DFT results

Q: What does HSE06 on r2SCAN+rVV10 geometries give for brookite TiO2 with 2 Lu for Ti and 1 O vacancy in 8 formula units (lowest arrangement found, stress-free) (remark: the same calculation in r2SCAN+rVV10 missed its lab check; the brookite cell is partly reconstructed; these methods wrongly put other TiO2 phases below rutile; the brookite cell's phonons weren't tested)?
A: The energy relative to the rutile phase is -118.8 meV per formula unit.

Task: estimate the ωB97M-V//ωB97X-D3(BJ) result for the gas-phase dissociation GeCl3(OPh)⁻ → GeCl3 + OPh⁻ (remark: not checked against measurements).
Answer: dissociation energy at 0 K 2.44 eV

Q: What does PBEsol (partly with r2SCAN force constants) + T-matrix and Boltzmann transport give for copper in an interstitial position in cubic BAs (+1 charge state, 1 × 10²⁰ defects per cm³, excluding phonon scattering by free carriers) (remark: the same calculation in r2SCAN missed its lab check on dopants that give free carriers)?
A: The reduction of the lattice thermal conductivity at 300 K is 88 % and the added thermal resistivity at 300 K is 5.8 m K/kW.

Q: What does DFT-r2SCAN give for an O atom (of a hydroxyl; neighbours Zn at 2.00 Å (which has 3 O), Zn at 2.03 Å (4 O), Zn at 2.08 Å (5 O); H at 1.008 Å; 1.01 Å from the defect) at interstitial H (charge -1; as a hydroxyl; nearest metals Zn at 2.3 Å, Zn at 2.3 Å, Zn at 2.6 Å, Zn at 2.7 Å and Zn at 2.9 Å) in amorphous In-Zn oxide (In:Zn = 1:5) (remark: such values missed their lab check; a learned potential made the glass; it may ionize in a larger cell; metals trap two of the electrons, and in HSE06 such forms are almost never as stable as charge +1)?
A: The quadrupole coupling C_Q of ¹⁷O is -4.39 MHz and the field-gradient asymmetry η is 0.49.

Task: estimate the LAK on r2SCAN geometries result for a Ga atom (bonded to 3 O; to 4 O without the defect; 2.47 Å from the defect) at an O vacancy (charge +2; the missing O was bonded to 1 Ga and 2 Zn; nearest metals Ga at 2.5 Å, Zn at 2.8 Å, Zn at 2.9 Å, In at 3.0 Å and Ga at 3.7 Å) in low-density amorphous InGaZnO4 (4.75 g/cm³) (remark: such values missed their lab check; a learned potential made the glass).
Answer: quadrupole coupling C_Q of ⁷¹Ga 56.6 MHz

Q: What does ωB97M-V//ωB97X-D3(BJ) give for gaseous Ta(OEt)4 (name: tetraethoxotantalum)?
A: The change in the cation's energy on relaxing from the neutral's geometry is -1.90 eV and the change in the anion's energy on relaxing from the neutral's geometry is -0.63 eV.

Q: What does HSE06-D3(BJ)//r2SCAN+rVV10 give for the reaction Hf* + 4 F* + 3 Hacac(g) → Hf vacancy + HfF(acac)3(g) + 3 HF(g) at a top Hf atom (originally bonded to already come out onto the surface, 6.3 Å from its site, and has 6 F) on fluorinated m-HfO2(-111) with 18.3 F/nm² (with surface reconstruction, 1.31 nm² surface cell) (remark: r2SCAN+rVV10 missed its lab check on which materials etch; the surface has many rebuilt forms, and lower ones may exist; the surface is metastable, as it has a lower form)?
A: The overall reaction energy per atom removed is 2.40 eV.

Task: estimate the DFT-PBEsol result for the band of the bend of SiH bonded to three Si (8 modes per cell) at the reacting site after the step SiHCl3(g) → SiCl3* + H* (at two bonded surface atoms (bare Si and bare Si)) on otherwise H-covered Si(110) (1.3 nm² cell) (remark: the product may have lower forms).
Answer: harmonic wavenumber (intensity-weighted mean) 592 cm-1